Task: estimate the DFT (r2SCAN) result for a-Hf₂₇.₉Al₆.₉Y₅.₇O₂₉.₈N₂₉.₈ (remark: a learned potential made the glass).
Answer: DC dielectric constant 21.9

Q: What does DFT (r2SCAN) give for amorphous indium silicon tin hafnium oxide (In₀.₇₃Si₀.₁₂Sn₀.₁Hf₀.₀₅O₁.₆₃₅) (remark: a learned potential made the glass)?
A: The DC dielectric constant is 14.6.

Q: What does DFT (r2SCAN) give for a-Se-S-Ge-As (24 at.% S, 20 at.% Ge and 19 at.% As, balance Se) (remark: a learned potential made the glass)?
A: The DC dielectric constant is 8.08.

Q: What does DFT (r2SCAN) give for a-In-Si-Ga-O (cation ratio In:Si:Ga = 64:24:12) (remark: a learned potential made the glass)?
A: The DC dielectric constant is 12.8.

Task: estimate the DFT (r2SCAN) result for amorphous indium silicon oxide (In₀.₇₄Si₀.₂₆O₁.₆₃) (remark: a learned potential made the glass).
Answer: DC dielectric constant 12.9

Q: What does DFT (r2SCAN) give for amorphous indium tin aluminum oxide (In₀.₄₅Sn₀.₃₂Al₀.₂₃O₁.₆₆) (remark: a learned potential made the glass)?
A: The DC dielectric constant is 14.7.

Task: estimate the DFT (r2SCAN) result for amorphous hafnium tantalum germanium oxide (Hf₀.₅₉Ta₀.₃₄Ge₀.₀₇O₂.₁₇) (remark: a learned potential made the glass).
Answer: DC dielectric constant 17.9

Task: estimate the DFT (r2SCAN) result for amorphous Zr42Hf25Ti25Ta8 oxide (remark: a learned potential made the glass).
Answer: DC dielectric constant 21.0

Task: estimate the DFT (r2SCAN) result for a-La₂₂.₂Al₁₂.₂Hf₉.₁O₃₀N₂₆.₆ (remark: a learned potential made the glass).
Answer: DC dielectric constant 22.7

Q: What does DFT (r2SCAN) give for amorphous tantalum hafnium lanthanum aluminum oxide (Ta₀.₃₃Hf₀.₃₁La₀.₃Al₀.₀₆O₁.₉₈₅) (remark: a learned potential made the glass)?
A: The DC dielectric constant is 19.6.

Q: What does DFT (r2SCAN) give for a-(Ge₀.₅Si₀.₅)O₂ (remark: a learned potential made the glass)?
A: The DC dielectric constant is 4.60.

Task: estimate the DFT (r2SCAN) result for a-As-Ge-Te-Se (24 at.% Ge, 19 at.% Te and 18 at.% Se, balance As) (remark: a learned potential made the glass).
Answer: DC dielectric constant 18.1

Q: What does DFT (r2SCAN) give for a-SiB₂.₅₂₄N₁.₂₃₈ (2.115 g/cm3) (remark: a learned potential made the glass)?
A: The DC dielectric constant is 12.0.

Q: What does DFT (r2SCAN) give for amorphous hafnium indium tin gallium oxide (Hf₀.₂₉In₀.₂₆Sn₀.₂₄Ga₀.₂₁O₁.₇₆₅) (remark: a learned potential made the glass)?
A: The DC dielectric constant is 15.8.

Q: What does DFT (r2SCAN) give for amorphous scandium hafnium lanthanum aluminum oxide (Sc₀.₂₉Hf₀.₂₇La₀.₂₇Al₀.₁₇O₁.₆₃₅) (remark: a learned potential made the glass)?
A: The DC dielectric constant is 20.8.

Q: What does DFT (r2SCAN) give for a-Si-P-B-O (cation ratio Si:P:B = 50:26:24) (remark: a learned potential made the glass)?
A: The DC dielectric constant is 3.99.